Computed values

Calculations on the point defect v_Sn (q = 0) (2-fold site) in CaFeSn3 in I4mm (25-atom supercell, elemental reference states) with DFT (PBEsol) yield a formation energy of 0.95 eV.

Calculations on a neutral Ta vacancy in HfTaC2 in R-3m (28-atom cell, from the pure elements) with r2SCAN meta-GGA yield a formation energy of 6.04 eV.

Calculations on ZnAlAsS (11-20) in R3m (film 3.9 angstroms in thickness) with DFT (PBEsol) yield an electron affinity of 3.32 eV.

Calculations on Ga12Sn3Sb6TeS2 in Fmm2 with r2SCAN meta-GGA yield a calculated band gap of 0.00 eV.

Calculations on the point defect v_Sc (q = 0) (next to 2 Al, 4 In and 6 Sc) in Sc5In2Al in I4/mmm (32 atoms/cell) with r2SCAN meta-GGA yield a mean outward shift of the defect site's first shell of neighbours of -0.049 Å and a largest shift of a host atom of 0.155 Å.

With MS-PBEl, we obtain for HfAu5 in Cmmm (remark: doubtful: it includes the strain energy of another functional's geometry) a formation energy of -0.32 eV per atom.

Calculations on NbRhAs2 (0 0 1) in Pnma (film 12.7 angstroms in thickness) with HSE06 hybrid DFT (remark: doubtful: it includes the strain energy of another functional's geometry) yield a surface energy of 2.03 J/m².

With DFT (PBEsol), we obtain for ScTa2Ga4 (1 0 1) in I4/mmm (film 12.6 angstroms in thickness) a density of states within about 0.2 eV of the Fermi level of 0.597 states/eV per atom.

With HSEsol+SOC, we obtain for Mg3Y3Au2Ag in P-62m a volume of 22.3 Å³ per atom.

With r2SCAN meta-GGA, we obtain for the point defect v_Ba (q = 0) in BaCuCrTe3 in P2_1/m (24 atoms/cell) a mean outward shift of the defect site's first shell of neighbours of -0.018 Å and a largest shift of a host atom of 0.085 Å.

Calculations on the point defect Pb_Ga in Mg14InGa in P4/mmm (1 in every 4 substituted) with r2SCAN meta-GGA yield a lattice constant a of 6.303 Å, a lattice constant c of 8.923 Å, a mean distance from the doped site to its 12 nearest neighbours of 3.183 Å and a change in volume per atom of 0.912 %.

With HISS, we obtain for FeCoPt6Cu8 in P-1 a density of states within about 0.4 eV of the Fermi level of 0.231 states/eV per atom, a spin polarisation near the Fermi level of -1.20 % and a largest spin moment on one atom of 3.526 μB.

Calculations on CrAl (1 1 0) in Imma (film 3.7 angstroms in thickness) with r2SCAN meta-GGA yield a work function of 4.22 eV.

Calculations on the (110) surface of MgVO3 in Cmcm (9.3 Å film) with DFT (PBEsol) yield an electron affinity of 3.45 eV.

With r2SCAN meta-GGA, we obtain for MgVRu2 (1 1 0) in P4/mmm (film 6.3 angstroms in thickness) a surface energy of 2.42 J/m².

Calculations on the point defect Bi_Se (site 7 of 7) in Mg3Zn4Se7 in R3m (1 in every 21 substituted) with DFT (PBEsol) yield a substitution energy of 3.74 eV.

With r2SCAN+rVV10, we obtain for CuAsSe2 in Pnma a calculated band gap of 0.31 eV.

Calculations on Cu2SnSSe2 (1 1 0) in Cmc2_1 (film 11.8 angstroms in thickness) with HSE06 hybrid DFT yield an electron affinity of 4.73 eV.

Calculations on AuCu2In in I-4m2 with r2SCAN+SOC yield a density of states within about 0.4 eV of the Fermi level of 0.282 states/eV per atom.

With HSE06 hybrid DFT, we obtain for In2Al3As5 (0 1 0) in Cm (film 4.1 angstroms in thickness) a mean distance to the nearest neighbour of 2.438 Å, a distance between the film's outermost nuclei of 2.886 Å and a shortest distance between two atoms of 2.388 Å.

With r2SCAN meta-GGA, we obtain for B4P2AsSb in P-4m2 a lattice constant a of 3.368 Å and a lattice constant c of 9.603 Å.

Calculations on the point defect Ge_Sn in Pb2SnBr6 in R-3m (1 in every 4 substituted) with vdW-DF-cx yield a calculated widest gap near the Fermi level of 2.081 eV and a calculated gap between filled and empty levels of 2.081 eV.

With r2SCAN+SOC, we obtain for the (11-20) surface of La2Rh in R-3m (10.6 Å film) a calculated band gap of 0.00 eV.

Calculations on a neutral B interstitial in Ti4BTe2 in I4/m (28-atom cell) with DFT-LDA yield a density of states within about 0.4 eV of the Fermi level of 0.749 states/eV per atom.

With DFT (PBEsol), we obtain for K2HgSnSe4 (1 0 0) in I-42m (film 12.0 angstroms in thickness) a surface energy of 0.21 J/m².

With WC, we obtain for HfTiS4 in Imma (remark: doubtful: it includes the strain energy of another functional's geometry) an energy of mixing from TiS2 and HfS2 in the Fd-3m structure of 12.27 meV/atom.

Calculations on SrCo2Ga2 in I4/mmm with mBEEF yield a calculated band gap of 0.00 eV.

With MACE-MPA-0 (machine-learned potential), we obtain for CaZnSbH (11-20) in R-3m (film 8.6 angstroms in thickness) a surface energy of 0.48 J/m².

Calculations on the point defect v_Sr (q = 0) (12-fold site) in Sr6RhGa2 in P31m (27 atoms/cell) with r2SCAN meta-GGA yield a mean outward shift of the defect site's first shell of neighbours of 0.358 Å and a largest shift of a host atom of 0.517 Å.

With PET-OMAD-S (machine-learned potential), we obtain for Sc2TeSe in R-3m (remark: without LO-TO splitting) a highest zone-center phonon frequency of 261 cm⁻¹.

Calculations on the (10-10) surface of Sc3Pd2Ni in P-3m1 (7.9 Å film) with HSE06 hybrid DFT yield a calculated band gap of 0.00 eV.

With r2SCAN meta-GGA, we obtain for TaNb12Sb3 in Pmmm a lattice constant a of 5.280 Å, a lattice constant b of 5.287 Å and a lattice constant c of 10.56 Å.